formula & case & functional & remark & result \\
\hline
amorphous In-Ga-Zn-O (In:Ga:Zn = 4:1:1) & O atom (bonded to 4 In; 2.74 Å from the defect) at an O vacancy holding two H (charge 0; as two H on metals; the missing O was bonded to 3 In and 1 Zn; nearest metals In at 2.1 Å, In at 2.1 Å, In at 2.1 Å, In at 3.3 Å and In at 3.8 Å) & HSE06 on r²SCAN geometries & such values missed their lab check; a learned potential made the glass; includes a lasting rearrangement of the glass & ¹⁷O QCC (C_Q) 1.41 MHz \\
a-InGaO (In:Ga = 3:1) & O atom (bonded to 2 In and 1 Ga; 2.95 Å from the defect) at an O vacancy (charge 0; the missing O was bonded to 2 In and 1 Ga; nearest metals Ga at 1.6 Å, In at 2.0 Å, In at 2.6 Å, In at 2.9 Å and In at 3.7 Å) & LAK on r²SCAN geometries & such values missed their lab check; a learned potential made the glass & ¹⁷O QCC (C_Q) 5.35 MHz \\
amorphous In-Ga-Zn-O (In:Ga:Zn = 3:1:2) & O atom (bonded to 1 In, 1 Ga and 1 Zn; 2.77 Å from the defect) at an O vacancy holding one H (charge +1; as H on metal; the missing O was bonded to 4 In; nearest metals In at 2.1 Å, In at 2.3 Å, In at 2.3 Å, In at 2.5 Å and Ga at 3.5 Å) & DFT-r2SCAN & such values missed their lab check; a learned potential made the glass & ¹⁷O QCC (C_Q) 5.39 MHz; electric field gradient asymmetry parameter 0.45 \\
amorphous InGaZnO4 & O atom (bonded to 1 In and 2 Ga at 1.86 to 2.15 Å), defect-free, quenched sample 3 & r²SCAN with semicore states & such values missed their lab check; a learned potential made the glass; the sign means little, as η is near 1 & ¹⁷O QCC (C_Q) -4.14 MHz \\
amorphous In-Ga-Zn-O (In:Ga:Zn = 2:1:1) & O atom (bonded to 4 In; 2.78 Å from the defect) at interstitial H (charge +1; as a hydroxyl; nearest metals Zn at 2.5 Å, In at 2.5 Å, In at 2.6 Å, Ga at 2.7 Å and In at 3.1 Å) & DFT-r2SCAN & such values missed their lab check; a learned potential made the glass & ¹⁷O QCC (C_Q) -1.97 MHz; electric field gradient asymmetry parameter 0.80 \\
amorphous In-Ga-Zn-O (In:Ga:Zn = 2:2:1) & O atom (bonded to 2 In, 1 Ga and 1 Zn at 1.94 to 2.24 Å) (the 2nd highest in coupling of 3 such), pristine, quenched model 1 & HSE06 on r²SCAN geometries & such values missed their lab check; a learned potential made the glass & ¹⁷O QCC (C_Q) 1.89 MHz \\
amorphous In-Ga-Zn-O (In:Ga:Zn = 10:1:1) & O atom (of a hydroxyl; neighbours Zn at 2.12 Å (which has 4 O), In at 2.19 Å (5 O), In at 2.20 Å (6 O); H at 0.982 Å; 0.98 Å from the defect) at interstitial H (charge +1; as a hydroxyl; nearest metals In at 2.5 Å, In at 2.6 Å, Zn at 2.8 Å, In at 3.1 Å and Ga at 3.3 Å) & HSE06 on r²SCAN geometries & such values missed their lab check; a learned potential made the glass & ¹⁷O QCC (C_Q) -5.58 MHz; electric field gradient asymmetry parameter 0.54 \\
amorphous In-Ga-Zn-O (In:Ga:Zn = 5:1:6) & O atom (bonded to 2 In and 2 Zn; 2.71 Å from the defect) at interstitial H (charge -1; as H on metal; nearest metals Zn at 1.7 Å, Zn at 1.8 Å, In at 2.6 Å, In at 2.9 Å and Ga at 3.0 Å) & DFT-r2SCAN & such values missed their lab check; a learned potential made the glass; usually not the lowest form at this charge & ¹⁷O QCC (C_Q) 2.22 MHz; electric field gradient asymmetry parameter 0.50 \\
am-Ga$_{2}$O$_{3}$ & O atom (bonded to 3 Ga at 1.87 to 2.08 Å), pristine, quenched model 4 & DFT-r2SCAN & such values missed their lab check; a learned potential made the glass; the sign means little, as η is near 1 & ¹⁷O QCC (C_Q) -4.39 MHz; electric field gradient asymmetry parameter 0.90 \\
amorphous In-Ga-Zn-O (In:Ga:Zn = 3:2:1) & O atom (bonded to 3 In and 1 Ga at 1.94 to 2.24 Å), pristine, quenched model 2 & r²SCAN with semicore states & such values missed their lab check; a learned potential made the glass & ¹⁷O QCC (C_Q) 2.25 MHz \\
amorphous In-Ga-Zn-O (In:Ga:Zn = 5:1:3) & O atom (bonded to 2 In and 2 Zn; 3.60 Å from the defect) at interstitial H (charge -1; as H on metal; nearest metals Zn at 1.7 Å, Zn at 1.8 Å, Zn at 1.9 Å, In at 3.3 Å and In at 3.3 Å) & LAK on r²SCAN geometries & such values missed their lab check; a learned potential made the glass; usually not the lowest form at this charge & ¹⁷O QCC (C_Q) -1.76 MHz \\
amorphous In-Ga-Zn-O (In:Ga:Zn = 1:1:2) & O atom (bonded to 2 In and 2 Zn; 2.96 Å from the defect) at interstitial H (charge -1; as H on metal; nearest metals Zn at 1.7 Å, In at 2.1 Å, Zn at 2.3 Å, Ga at 2.6 Å and In at 3.2 Å) & LAK on r²SCAN geometries & such values missed their lab check; a learned potential made the glass; usually not the lowest form at this charge; the sign means little, as η is near 1 & ¹⁷O QCC (C_Q) 1.79 MHz \\
a-InZnO (In:Zn = 1:1) & O atom (bonded to 3 In and 1 Zn at 2.05 to 2.42 Å), pristine, quenched model 3 & HSE06 on r²SCAN geometries & such values missed their lab check; a learned potential made the glass & ¹⁷O QCC (C_Q) 4.18 MHz \\
a-InGaO (In:Ga = 1:5) & O atom (bonded to 3 Ga; 2.84 Å from the defect) at an O vacancy holding one H (charge -1; as H on metal; the missing O was bonded to 3 Ga; nearest metals Ga at 1.6 Å, In at 1.8 Å, Ga at 2.1 Å, Ga at 3.1 Å and Ga at 3.4 Å) & HSE06 on r²SCAN geometries & such values missed their lab check; a learned potential made the glass; metals trap two of the electrons, and in HSE06 such forms are almost never as stable as charge +1 & ¹⁷O QCC (C_Q) 6.84 MHz \\
a-InGaO (In:Ga = 1:1) & O atom (bonded to 2 In and 1 Ga; 3.91 Å from the defect) at interstitial H (charge -1; as a hydroxyl; nearest metals Ga at 2.3 Å, In at 2.5 Å, In at 2.8 Å, In at 3.1 Å and In at 3.4 Å) & HSE06 on r²SCAN geometries & such values missed their lab check; a learned potential made the glass; metals trap two of the electrons, and in HSE06 such forms are almost never as stable as charge +1; includes a lasting rearrangement of the glass & ¹⁷O QCC (C_Q) 3.23 MHz \\
a-InZnO (In:Zn = 5:1) & O atom (bonded to 4 In at 2.08 to 2.59 Å), pristine, quenched model 1 & HSE06 on r²SCAN geometries & such values missed their lab check; a learned potential made the glass & ¹⁷O QCC (C_Q) -4.50 MHz \\